aqueous cleavage of the Si-O bond of Si(OH)2-O in the ring Si(OH)2O(SiH2O)2 (a cluster model of strained SiO2) by HF2⁻ with NH4⁺, 3 extra explicit H2O, [preassociated etchant] = 1 M, associative mechanism | ωB97M-V/SMD//B3LYP-D4 (remark: this method missed its lab check; the change with temperature is unreliable) | free energy of activation ΔG_act (80 °C, max. rise from reactants or any prior minimum) 66.6 kJ/mol | log10 of the reaction rate per bond in 1/s from the Eyring equation at 80 °C with the preassociated etchant complex at 1 M 3.0
tungsten [Pm-3n, cubic], He_i center, lowest-energy site, relative to He gas | r²SCAN+rVV10 on rescaled r²SCAN geometries (remark: not checked against measurements) | solution energy E_sol excluding zero-point energy 5.73 eV | heat of solution with the ZPE correction calculated in r2SCAN 5.82 eV
Ni2Al3 [P-3m1, trigonal], Br_i migration, at rest Br takes a site of Ni and pushes that atom out, at the highest saddle for diffusion in three dimensions, Br next to 5 Ni and 4 Al, host Al/Ni displaced off the lattice sites | r²SCAN | Br vibrational energy ħω (lowest of three modes, frozen host lattice) 14 meV | intermediate ħω of the three localized Br modes in a rigid host lattice 19 meV | highest Br vibrational frequency ħω in the rigid-lattice approximation 22 meV
PH3 adsorbate on hydroxylated monoclinic ZrO2(-111) with surface densities of 2.3 nm⁻² terminal OH, 2.3 nm⁻² bridging OH and 2.3 nm⁻² H2O, adsorbed as the whole molecule, 0.75 per square nanometre | RPBE-D3//r²SCAN+rVV10 (remark: not checked against measurements) | adsorption energy (negative if bound) -0.54 eV